DFT results

C8 Si7 Zr1 (space group P3m1) was studied in MACE-MPA-0 (machine-learned potential), where its minimum optical phonon frequency ω_min at the Γ point (imaginary modes negative) equals -52.81 cm-1. Within MACE-MPA-0 (machine-learned potential), Ag1 Ga1 Li1 Pt1 (space group F-43m) is found to have a minimum optical phonon frequency ω_min at the Γ point (imaginary modes negative) of 113.8 cm-1. WMoSe2Te2 (space group P3m1) (-2.4% uniaxial strain along [1-100], other dimensions held) was studied in MACE-MPA-0+D3(BJ) (machine-learned potential), where its minimum optical phonon frequency ω_min at the Γ point (imaginary modes negative) equals 17.66 cm-1. Within DFT-PBE, HgS2 (space group Pa-3) is found to have a minimum optical phonon frequency ω_min at the Γ point (imaginary modes negative) of 11.58 cm-1. Within PET-OMat-S+D3(BJ) (machine-learned potential), Ga2 Si1 Te1 (space group P3m1) (under biaxial strain of +2% in the (0001) plane) is found to have a minimum optical phonon frequency ω_min at the Γ point (imaginary modes negative) of 45.10 cm-1. Within PET-OMat-S (machine-learned potential), Al1 As3 Ga2 (space group Imm2) (under biaxial strain of +0.8% in the (001) plane) is found to have a minimum optical phonon frequency ω_min at the Γ point (imaginary modes negative) of 76.90 cm-1. Within DFT-PBEsol, S2 Se1 Te3 Zn6 (space group P31m) (under biaxial strain of +1.6% in the (0001) plane) is found to have a minimum optical phonon frequency ω_min at the Γ point (imaginary modes negative) of 47.33 cm-1. I1 P1 Ti1 (space group P3m1) was studied in PBE+D3(BJ), where its minimum optical phonon frequency ω_min at the Γ point (imaginary modes negative) equals 115.0 cm-1. Hg2 S2 Se1 Zn1 (space group P3m1) was studied in DFT-PBE, where its minimum optical phonon frequency ω_min at the Γ point (imaginary modes negative) equals 23.66 cm-1. Within MEAM (force field), omega-phase titanium (pressurized to 8 GPa) is found to have a minimum optical phonon frequency ω_min at the Γ point (imaginary modes negative) of 61.76 cm-1. Within DFT-PBE, KScPBr (space group R3m) is found to have a minimum optical phonon frequency ω_min at the Γ point (imaginary modes negative) of 69.55 cm-1, an ε_∞ (isotropic average) of 5.972, a directionally averaged long-wavelength refractive index of 2.444 and a Δn (n_e − n_o) of -0.578. Within MACE-MPA-0 (machine-learned potential), Nb1 S8 Sn3 (space group R-3m) is found to have a minimum optical phonon frequency ω_min at the Γ point (imaginary modes negative) of 41.56 cm-1. Within DFT-PBE, dhcp Pd (space group P63/mmc) is found to have a minimum optical phonon frequency ω_min at the Γ point (imaginary modes negative) of 50.93 cm-1. Within PET-MAD-S 1.6+D3(BJ) (machine-learned potential), In2 Se1 Te1 (space group R3m) is found to have a minimum optical phonon frequency ω_min at the Γ point (imaginary modes negative) of 35.10 cm-1. In1 N1 Sr1 (space group P4₂/mmc) was studied in PET-MAD-S 1.6 (machine-learned potential), where its minimum optical phonon frequency ω_min at the Γ point (imaginary modes negative) equals -206.6 cm-1. gallium(III) phosphide (space group R-3m) (under biaxial strain of +2% in the (11-20) plane) was studied in r2SCAN+D4, where its minimum optical phonon frequency ω_min at the Γ point (imaginary modes negative) equals 79.55 cm-1, its ε_∞ (isotropic average) equals 11.19 and its directionally averaged long-wavelength refractive index equals 3.345. When unstrained GaP (cubic, F-43m) is measured, the electronic permittivity is 9.1. When unstrained GaP (sphalerite, F-43m) is measured, the refractive index is 3.37. Within MACE-MPA-0 (machine-learned potential), Ag1 O6 Sb1 Zn3 (space group R-3c) is found to have a minimum optical phonon frequency ω_min at the Γ point (imaginary modes negative) of -86.63 cm-1. scandium niobate (space group I-4m2) was studied in DFT-PBEsol, where its minimum optical phonon frequency ω_min at the Γ point (imaginary modes negative) equals -42.70 cm-1. Within GFN1-xTB (tight binding), SnSi5Ge6 (space group C2) (-2% biaxial strain in the (010) plane) is found to have a minimum optical phonon frequency ω_min at the Γ point (imaginary modes negative) of 50.39 cm-1. Co2 Pd3 Si10 (space group I4/mmm) was studied in MACE-MPA-0 (machine-learned potential), where its minimum optical phonon frequency ω_min at the Γ point (imaginary modes negative) equals -40.70 cm-1. O2 Pb1 S1 Sn1 (space group Amm2) was studied in SevenNet-l3i5 (machine-learned potential), where its minimum optical phonon frequency ω_min at the Γ point (imaginary modes negative) equals -144.2 cm-1. Within DFT (LDA), Cd3 In1 (space group Pm-3m) is found to have a minimum optical phonon frequency ω_min at the Γ point (imaginary modes negative) of 59.18 cm-1. Mg5ZnS6 (space group R3) was studied in DFT-PBE, where its minimum optical phonon frequency ω_min at the Γ point (imaginary modes negative) equals 83.30 cm-1. Within GFN1-xTB (tight binding), 2H-SiGe (uniaxially strained by -0.75% along [1-100]) is found to have a minimum optical phonon frequency ω_min at the Γ point (imaginary modes negative) of 62.25 cm-1. Al1 Bi2 Ga1 (space group P-4m2) was studied in MACE-MPA-0 (machine-learned potential), where its minimum optical phonon frequency ω_min at the Γ point (imaginary modes negative) equals 51.96 cm-1. Al2 As1 B2 N2 P1 (space group P-6m2) was studied in PBE+D3(BJ), where its minimum optical phonon frequency ω_min at the Γ point (imaginary modes negative) equals -102.3 cm-1. Within WC, alpha-GeTe (space group R3m) is found to have a minimum optical phonon frequency ω_min at the Γ point (imaginary modes negative) of 78.26 cm-1. Within DFT-PBEsol, V2SiN2S2 (space group P-6m2) (-2.4% biaxial strain in the (0001) plane) is found to have a minimum optical phonon frequency ω_min at the Γ point (imaginary modes negative) of 139.0 cm-1. rhombohedral Bi (space group R-3m) was studied in SevenNet-l3i5 (machine-learned potential), where its minimum optical phonon frequency ω_min at the Γ point (imaginary modes negative) equals 65.48 cm-1. As4 Ga1 In3 (space group R3m) (under biaxial strain of +1.6% in the (0001) plane) was studied in DFT (r2SCAN), where its minimum optical phonon frequency ω_min at the Γ point (imaginary modes negative) equals 38.06 cm-1. Within PET-OMat-S (machine-learned potential), As6 B1 In1 Sc4 (space group P3m1) is found to have a minimum optical phonon frequency ω_min at the Γ point (imaginary modes negative) of -95.07 cm-1. Within PBE+D3(BJ), Bi2 Ca1 Mg2 (space group P-3m1) is found to have a minimum optical phonon frequency ω_min at the Γ point (imaginary modes negative) of 61.29 cm-1.